Calculated properties

- hexagonal boron nitride, complex of a nitrogen monovacancy and hydrogen at an interstitial site, at the measured lattice, charge +1, spin 1/2, about Cs symmetry, nucleus: B with 3 N at 1.42 to 1.45 Å, 2.5 Å from the atom with the most spin: HSE (remark: this charge is never the stable one; in a test radical the isotropic part was over 25% off the all-electron value) a_iso(¹¹B) 24.1 MHz, b(¹¹B) (A∥ = a + 2b) 1.58 MHz